DFT results

According to HSE06 on r2SCAN geometries, an In atom (neighbours O at 2.08, 2.12, 2.21 and 2.23 Å; nearest metal Zn at 2.84 Å; 1.8 Å from the defect) with the most spin in its sphere at an O vacancy (charge +1; the missing O was bonded to 3 In and 1 Zn; nearest metals In at 1.8 Å, Zn at 1.9 Å, In at 2.5 Å, In at 2.6 Å and Ga at 3.5 Å) in InGaZnO4 in the amorphous state (remark: a learned potential made the glass; this form is never the stable one in HSE06) has a s-projected atomic spin population (PAW sphere) of 0.117 electrons, a p-projected spin density integrated over the atomic PAW sphere of 0.097 electrons and a net spin of d character in the atom's projector augmented-wave sphere of 0.010 electrons.
At the LAK on r2SCAN geometries level, an O atom (neighbours Ga at 1.82 Å (which has 4 O), Ga at 1.89 Å (3 O), Zn at 2.22 Å (4 O), Zn at 2.35 Å (4 O); 3.77 Å from the defect) at an O vacancy holding one H (charge 0; as H on metal; the missing O was bonded to 2 Ga and 1 Zn; nearest metals Ga at 1.9 Å, Ga at 2.0 Å, Ga at 2.5 Å, Zn at 2.5 Å and Zn at 3.1 Å) in amorphous Ga-Zn-O with Ga:Zn = 1:5 (remark: a learned potential made the glass; this form is never the stable one in HSE06) shows a s-projected atomic spin population (PAW sphere) of 0.003 electrons and a p-projected spin density integrated over the atomic PAW sphere of 0.064 electrons.
According to r2SCAN meta-GGA, an In atom (neighbours O at 2.07, 2.07, 2.08 and 2.15 Å; nearest metal In at 3.11 Å; 2.02 Å from the defect) at an O vacancy (charge +1; the missing O was bonded to 2 In and 2 Zn; nearest metals Zn at 2.0 Å, In at 2.0 Å, In at 2.1 Å, Zn at 2.2 Å and Zn at 3.1 Å) in amorphous indium gallium zinc oxide with an atomic ratio of In:Ga:Zn = 5:1:6 (remark: a learned potential made the glass; it may ionize in a larger cell; this form is never the stable one in HSE06) has a s-projected atomic spin population (PAW sphere) of 0.010 electrons, a p-projected spin density integrated over the atomic PAW sphere of 0.007 electrons and a net spin of d character in the atom's projector augmented-wave sphere of 0.005 electrons.
At the LAK on r2SCAN geometries level, a Ga atom (neighbours O at 1.90, 2.01, 2.01, 2.05 and 2.18 Å; H at 1.73 Å; nearest metal Ga at 2.96 Å; 1.73 Å from the defect) at an O vacancy holding one H (charge 0; as H on metal; the missing O was bonded to 3 Ga; nearest metals Ga at 2.2 Å, Ga at 2.4 Å, Ga at 2.6 Å, Ga at 3.1 Å and Ga at 3.3 Å) in Ga2O3 in the amorphous state (remark: a learned potential made the glass; this form is never the stable one in HSE06) shows a s-projected atomic spin population (PAW sphere) of 0.002 electrons, a p-projected spin density integrated over the atomic PAW sphere of 0.002 electrons and a net spin of d character in the atom's projector augmented-wave sphere of 0.002 electrons.